First-principles data

HSEsol run on Ge (remark: doubtful: the result may owe much to the strain of another method's geometry) finished: theoretical band gap = 0.23 eV
PBEsol run on HfZr3O8 (I-42m, #121) (remark: doubtful) finished: theoretical band gap = 4.13 eV
HSE06 run on YAuSn, slab model of the (10-10) surface, approximately 8 Å thick, with Ge on the outermost Sn sites finished: theoretical band gap = 0.00 eV
HSEsol run on Bi2O2Se (I4/mmm), (101) surface, 11.2 Å film finished: theoretical band gap = 2.02 eV
rev-vdW-DF2 run on alpha-MgH2 (P42/mnm, #136), (0 0 1) surface plane, 9.0 Å thick film finished: theoretical band gap = 3.45 eV
LDA run on InGaZnO4 (R3m), (11-20) surface, 8.2 Å film finished: theoretical band gap = 1.43 eV [observed: bulk InGaZnO4 (R-3m): band gap = 3.5 eV (single crystal)]
PBEsol run on InSnO3Br (Pmmm, #47) finished: theoretical band gap = 0.00 eV
HSE06@PBE run on AgNO2 (Imm2) finished: theoretical band gap = 2.77 eV
PBEsol run on Si2P2O (Cmc21) finished: theoretical band gap = 1.41 eV
HSE06 run on B6N3As2P (P31m, #157), (10-10) surface plane, 13.4 Å thick film finished: theoretical band gap = 0.97 eV
HSE06 run on Sr3P4 (Fdd2, #43) finished: theoretical band gap = 1.53 eV
HSE06 run on AlIn2GaTe4 (I222, #23) (remark: doubtful: the step to a band edge, which was taken from another method's bands, may not hold here) finished: theoretical band gap = 0.00 eV